DFT results

Within r2SCAN+U shifted to the HSE06 gap, cubic F6MoNaTl2 (Fm-3m) is found to have a direct absorption onset at α = 10 μm⁻¹ of 5.08 eV, a direct-transition absorption coefficient α(589 nm) of 0.00 per μm and an ideal solar conversion efficiency of a 0.5 micron thick PV cell without phonon-assisted absorption of 0.3 %.